DFT results

* Mo interstitial in hydrogenated amorphous silicon carbonitride (a-SiCN:H, 21 at.% H), in charge state 0, mean value across supercells: HSE06 on r2SCAN geometries (remark: not checked against measurements; the glass is a bond-switching model; the guest binds to a flaw of the glass in some cells; a lower path may be missing; the glass settles at the lowest site, which raises the barrier) barrier to migrate 10 Å from its lowest site 5.69 eV
* ZnF2(110) with a single ZnF2 unit added, ligand transfer F* + BCl3 → Cl* + BFCl2, which hands Cl to the added Zn atom (originally bonded to 5 F), surface unit cell of 1.65 nm²: rev-vdW-DF2//r2SCAN+rVV10 (remark: r2SCAN+rVV10 missed its lab check on barriers) activation barrier (from the adsorbed state) 0.11 eV, transition-state energy (relative to the separated reactants) -1.23 eV, reverse barrier (from the adsorbed products) 0.13 eV
* bare Al(111), ordered monolayer of the sulfonic acid C8H18O3S (R-SO3H → RSO3* + ½ H2, R = octyl), 4.15 molecules per nm², 2 per cell: r2SCAN+rVV10 on rev-vdW-DF2 geometries (remark: not checked against measurements) work function of the uncoated surface 4.15 eV
* gas-phase dissociative ionization e⁻ + NiCl2(tmeda) → NiCl(tmeda) + Cl⁺ + 2 e⁻, tmeda: tetramethylethylenediamine: ωB97M-V//ωB97X-D3(BJ) (remark: not checked against measurements; the double hybrid and the other functionals disagree) thermochemical threshold energy at 0 K 16.68 eV